Calculated properties

1. reaction iPr-amd* → CH3CH(CH3)NCCH3* + CH3CH(CH3)N* on Ni/Si-terminated NiSi(010) (axes b < a < c), iPr-amd: N,N'-diisopropylacetamidinate: rev-vdW-DF2 breaking C-N bond distance at the TS 2.13 Å, magnitude of the imaginary vibrational wavenumber at the saddle point, slab kept rigid 173 cm^-1, Q_ads^TS (Bader, net) -1.97 e, zero-point energy correction to the forward activation energy -0.09 eV